Compound; Space group; Method; Remark; Result
LiCrAl6; P4/mmm; r²SCAN; -; "principal EFG component Vzz at the Li site -0.02 ×10²¹ V/m²; principal EFG component Vzz at the Cr site 0.75 ×10²¹ V/m²; asymmetry parameter of the electric field gradient at Cr 0.00; absolute value of the nuclear quadrupole coupling constant of chromium 2.71 MHz; highest ν_NQR(Cr) 1.35 MHz"
Ta4Nb3Pd; P4/mmm; r²SCAN; -; "principal EFG component Vzz at the Pd site -8.27 ×10²¹ V/m²; asymmetry parameter of the electric field gradient at Pd 0.00; absolute value of the nuclear quadrupole coupling constant of palladium 132 MHz; highest ν_NQR(Pd) 39.6 MHz"
C13H8ClF2NO; P-1; r²SCAN+rVV10; -; "absolute value of the nuclear quadrupole coupling constant of nitrogen 3.43 MHz; highest ν_NQR(N) 2.89 MHz; principal EFG component Vzz at the Cl site 36.4 ×10²¹ V/m²; asymmetry parameter of the electric field gradient at Cl 0.13; absolute value of the nuclear quadrupole coupling constant of chlorine 71.8 MHz; highest ν_NQR(Cl) 36.0 MHz"
MnPO4; Pnma; r²SCAN+U; -; splitting between the top valence band and the next same-spin band 0.05 eV
CsNa2PuF6; R3; r²SCAN; -; magnetization M 0.50 Bohr magnetons per atom
SrPt2In; R-3m; r²SCAN; metallic, and in good metals electrons carry most of the heat; "B/G 2.17; longitudinal sound velocity 3.21 km s⁻¹; transverse acoustic velocity 1.72 km s⁻¹; mean acoustic wave velocity 1.92 km s⁻¹; Debye temperature TD 198 K; κph,min 0.44 W/(m K)"
RbTl3U2S6; C2/m; r²SCAN+rVV10; -; absolute local spin moment on U including SOC 1.71 μB
Sc2AuIn; P4/mmm; r²SCAN; -; E_form -0.69 eV per atom
HoIr3B2; P6/mmm; r²SCAN; -; E_form -0.77 eV per atom
SrAlH5; Pbcm; r²SCAN; -; "stiffness coefficient c11 64.1 GPa; stiffness coefficient c12 21.9 GPa; stiffness coefficient c13 33.8 GPa; stiffness coefficient c22 121 GPa; stiffness coefficient c23 10.9 GPa; stiffness coefficient c33 91.1 GPa"
YbNiH3; Pm-3m; r²SCAN; -; density of states at the Fermi level 0.43 per eV per atom
YRhAu2; I4/mmm; r²SCAN; -; E_form -0.69 eV per atom
Ta4CrMn3; P4/mmm; r²SCAN; -; "stiffness coefficient c11 468 GPa; stiffness coefficient c12 137 GPa; stiffness coefficient c13 127 GPa; stiffness coefficient c33 440 GPa; stiffness coefficient c44 96.6 GPa; stiffness coefficient c66 96.6 GPa"
V4MoMn; P4/mmm; r²SCAN; -; "nearest-neighbour V–Mn distance 2.56 angstrom; V–V nearest-neighbor distance 2.60 angstrom; nearest-neighbour V–Mo distance 2.61 angstrom"
AsTe2; C2/m; r²SCAN+rVV10; -; "plasma energy 4.04 eV; root mean square (RMS) electron velocity on the Fermi surface 7.00 ×10⁵ m/s; λ × ρ0 23.9 ×10⁻¹⁶ Ω m²; minimum plasma frequency 2.88 eV; ωp,max 5.15 eV; best-axis ρλ 18.1 ×10⁻¹⁶ Ω m²"
Zr2CuZn6; P-3m1; r²SCAN; -; "average volume of zirconium atoms by Bader partitioning 16.0 Å^3; average volume of copper atoms by Bader partitioning 14.5 Å^3; average volume of zinc atoms by Bader partitioning 15.7 Å^3"